## hexagonal BN, -0.5% [11-20] uniaxial strain
HSE06+BSE results
binding energy of the lowest direct exciton: 0.810 eV
energy of the lowest bright exciton: 5.213 eV
refractive index at 589 nm with excitons: 2.185
measured: unstrained BN (hexagonal, P63/mmc): exciton binding energy 150 meV, or 0.15 eV (approximate), refractive index 1.8

## γ-P3N5 (space group Imm2), at 4 GPa
HSE06+BSE results
binding energy of the lowest direct exciton: 0.509 eV
refractive index at 589 nm with excitons: 2.294

## N (space group Immm), 4.5 GPa
HSE06+BSE results
binding energy of the lowest direct exciton: 4.515 eV
energy of the lowest bright exciton: 7.292 eV
refractive index at 589 nm with excitons: 1.575
measured: N2 (solid) at ambient pressure: refractive index 1.22 (4 K)

## GaO4Ta (space group Cmmm)
G0W0+BSE results
binding energy of the lowest direct exciton: 0.458 eV
refractive index at 589 nm with excitons: 2.237

## Li2AlO2F (space group P-3m1)
HSE06+BSE results
binding energy of the lowest direct exciton: 0.928 eV
energy of the lowest bright exciton: 7.857 eV
refractive index at 589 nm with excitons: 1.697

## MgTiF6 (space group Fm-3m)
G0W0+BSE results
binding energy of the lowest direct exciton: 3.599 eV
energy of the lowest bright exciton: 6.726 eV
refractive index at 589 nm with excitons: 1.474

## orthorhombic KNbO3, biaxial ε∥ = -2.4%, (001) plane
HSE06+BSE results
binding energy of the lowest direct exciton: 0.420 eV
refractive index at 589 nm with excitons: 2.319
measured: unstrained KNbO3 (Amm2): refractive index 2.2 (single crystal, at 633 nm)

## AlLiMgO3 (space group Imm2)
HSE06+BSE results
binding energy of the lowest direct exciton: 0.678 eV
energy of the lowest bright exciton: 6.414 eV
refractive index at 589 nm with excitons: 1.774

## Cl6Na2PbSr (space group R3)
HSE06+BSE results
binding energy of the lowest direct exciton: 1.059 eV
energy of the lowest bright exciton: 4.324 eV
refractive index at 589 nm with excitons: 1.962

## CaO2 (space group Cmcm), same cell size and shape as SrO2
HSE06+BSE results
binding energy of the lowest direct exciton: 2.803 eV
energy of the lowest bright exciton: 3.939 eV

## BeCN2 (space group I-4m2), +2% uniaxial strain along [001], other dimensions held
HSE06+BSE results
binding energy of the lowest direct exciton: 1.205 eV
refractive index at 589 nm with excitons: 2.028

## C3F3La2O9Y (space group Amm2)
HSE06+BSE results
remark: doubtful
binding energy of the lowest direct exciton: 1.628 eV
energy of the lowest bright exciton: 5.436 eV
refractive index at 589 nm with excitons: 1.806

## Cs3TeO4F (space group P-43m), +3% biaxial strain in the (111) plane, other dimensions held
HSE06+BSE results
binding energy of the lowest direct exciton: 2.766 eV
energy of the lowest bright exciton: 3.343 eV

## F3Li3O3W (space group R3)
G0W0+BSE results
binding energy of the lowest direct exciton: 2.976 eV
energy of the lowest bright exciton: 5.939 eV
refractive index at 589 nm with excitons: 1.711

## O2Si (space group P2_1)
HSE06+BSE results
binding energy of the lowest direct exciton: 1.458 eV
refractive index at 589 nm with excitons: 1.520
measured: O2Si (amorphous, vitreous silica): refractive index 1.45; O2Si (α-quartz, P3121): exciton binding energy 0.6 eV (single crystal, approximate, absorption edge minus first exciton peak)

## BBaKO3 (space group C2/m)
G0W0+BSE results
binding energy of the lowest direct exciton: 0.965 eV
refractive index at 589 nm with excitons: 1.754

## AgF6Sb (space group R-3)
G0W0+BSE results
binding energy of the lowest direct exciton: 1.454 eV
refractive index at 589 nm with excitons: 1.489

## Cs2F6Hf (space group P-3m1)
HSE06+BSE results
binding energy of the lowest direct exciton: 3.073 eV
energy of the lowest bright exciton: 6.874 eV
refractive index at 589 nm with excitons: 1.602

## AlInLa2O6 (space group R-3)
HSE06+BSE results
remark: doubtful
binding energy of the lowest direct exciton: 0.736 eV
energy of the lowest bright exciton: 5.334 eV
refractive index at 589 nm with excitons: 2.086

## LiNbO6Sc2 (space group R3), biaxial ε∥ = +1.5%, (0001) plane
HSE06+BSE results
binding energy of the lowest direct exciton: 1.122 eV
energy of the lowest bright exciton: 4.645 eV
refractive index at 589 nm with excitons: 2.197

## rock-salt NaF (space group Fm-3m), +3% biaxial strain in the (111) plane, other dimensions held
HSE06+BSE results
binding energy of the lowest direct exciton: 1.846 eV
energy of the lowest bright exciton: 6.388 eV
refractive index at 589 nm with excitons: 1.417
measured: unstrained NaF (Fm-3m): exciton binding energy 0.8 eV; unstrained NaF (NaCl structure, Fm-3m): refractive index 1.325 (at 589 nm, 298 K)

## Ba2F6Zn (space group P-3m1), +1.5% [0001] uniaxial strain
HSE06+BSE results
binding energy of the lowest direct exciton: 1.708 eV
refractive index at 589 nm with excitons: 1.655

## tetragonal CHN, 6 GPa
HSE06+BSE results
binding energy of the lowest direct exciton: 2.268 eV
energy of the lowest bright exciton: 6.250 eV
refractive index at 589 nm with excitons: 1.821

## scheelite-type BaO4W, 6 GPa
HSE06+BSE results
binding energy of the lowest direct exciton: 1.820 eV
energy of the lowest bright exciton: 4.829 eV
refractive index at 589 nm with excitons: 1.988
measured: BaO4W (tetragonal, I41/a) at ambient pressure: refractive index 1.84 (at 1064 nm)